r²SCAN + defect scattering theory predicts that a B_i center in cobalt disilicide (CoSi2) (space group Fm-3m) (remark: not checked against measurements) has a Δρ_0/c in the dilute limit of 8.12 μΩ cm per at.%. r²SCAN + defect scattering theory gives a Ti_Ni center in nickel monoaluminide (NiAl) (space group Pm-3m) (remark: not checked against measurements; it's magnetic in only some functionals) a Δρ_0/c in the dilute limit of 16.0 μΩ cm per at.%.